First-principles data

Formula; System; Theory; Remark; Zinc-67 quadrupolar coupling C_Q [MHz]
amorphous InGaZnO4 quenched at 270 K/ps; "Zn atom (bonded to 5 O; to 4 O without the defect; 2.99 Å from the defect) at an O vacancy holding one H (charge +1; as H on metal; the missing O was bonded to 1 In and 2 Zn; nearest metals Zn at 1.8 Å, In at 2.2 Å, Zn at 2.3 Å, In at 2.8 Å and Ga at 3.1 Å)"; HSE06 on r2SCAN geometries; "such values missed their lab check; a learned potential made the glass; includes a lasting rearrangement of the glass"; -29.2